bond scission of adsorbed CHOH that gives HCO* and H* on molybdenum (111); harmonic transition-state theory on RPBE//rev-vdW-DF2; base-10 logarithm of the forward reaction rate constant in s⁻¹ at 200 °C: 10.4; base-10 logarithm of the forward reaction rate constant in s⁻¹ at 300 °C: 10.9; base-10 logarithm of the forward reaction rate constant in s⁻¹ at 400 °C: 11.3; lg(k_rev/s⁻¹) at 300 °C, site-normalised, unit coverages: 2.0
free-standing (0001) film of 4 cation layers cut from hexagonal (P-3m1) La2O3, Miller indices based on a 3.9 × 3.9 × 6.1 Å unit cell, relaxed in-plane lattice constants, areas taken before relaxation, unpassivated; one-shot HSE06 on r2SCAN+rVV10 orbitals and geometries (remark: this method missed its lab check; the k-mesh can miss a band edge); depth of the bulk valence band maximum below the average of the two surface vacuum levels: 6.51 eV
amorphous SiO2 with 4.1 OH per nm², reaction MoOF4 → MoOF3* + F* at a full inhibitor layer of bis(dimethylamino)dimethylsilane (bound by SiMe2(NMe2)2 + H* → SiC4H12N* + C2H7N; 2.1 per nm²), 1.45 nm² cell, gas at 10 Pa; transition-state theory on optB88-vdW//r2SCAN+rVV10 (remark: not checked against measurements; from a constrained structure, not a true saddle; one patch of a glass that a learned potential made; the slab has a lower form; with estimated vibrations); log10 k_fwd (k_fwd in s⁻¹, adsorbed reactant) at 400 °C: 0.7
amorphous 1:3:2 indium-gallium-zinc oxide, Ga atom (bonded to 4 O at 1.82 to 1.90 Å), quenched structure 5, no defects; r2SCAN with semicore states (remark: such values missed their lab check; a learned potential made the glass); ⁷¹Ga quadrupolar coupling constant C_Q: 18.4 MHz
β-Si3N4 [P63/m], Ge on Si's site next to interstitial H, charge 0, spin 1/2, about Cs symmetry, nucleus: N with 2 Si at 1.72 Å and 1 Ge at 1.85 Å, 1.85 Å from the atom with the most spin; DD-PBE0 on HSE06 geometries (remark: this charge is never the stable one); ¹⁴N isotropic hyperfine coupling constant: 11.0 MHz; ¹⁴N dipolar HFCC A_dip (A∥ = A_iso + 2A_dip): 7.97 MHz; ¹⁴N quadrupole coupling constant e²qQ/h: -1.97 MHz; N↑ − N↓ in the atom's Voronoi cell: 0.139 electrons
O vacancy with added S near the amorphous Al2O3/amorphous InGaZnO4 interface, 0.4 angstroms inside the Al2O3 (amorphous) from interface 2; r2SCAN (remark: one site in one model; shallow levels aren't counted; includes a wider rearrangement of the stack); thermodynamically stable charge state for all Fermi levels in the gap of amorphous InGaZnO4: 2 e
gas-phase dissociative ionization e⁻ + C6H5I → Ph⁺ + I + 2 e⁻, parent molecule: iodobenzene; CCSD(T)//ωB97X-D3(BJ); thermodynamic threshold energy at 0 K: 11.08 eV
2×1-reconstructed silicon (001) surface passivated with hydrogen, reaction GeCl2(g) + H* → GeHCl2* (insertion in a surface bond) at a surface Ge atom next to Si, 2.36 nm² supercell; transition-state theory on HSE06-D3(BJ)//r2SCAN+rVV10 with a CCSD(T) cluster correction (remark: not checked against measurements); log10(k/s⁻¹) from the adsorbed state at 800 °C: 6.6; log10(k/s⁻¹) from the adsorbed state at 1000 °C: 7.5